Computed values

Ce2Co3Ru(11-20) (R-3m), slab: large by learned potential, on a structure that it relaxed and DFT didn't → H2O adsorption energy from a machine learning potential (structure relaxed with that potential, not DFT) -0.93 eV, NH3 adsorption energy from a machine learning potential (structure relaxed with that potential, not DFT) -0.90 eV, MLIP adsorption energy difference (H2O minus NH3) on an MLIP-relaxed structure without DFT relaxation -0.025 eV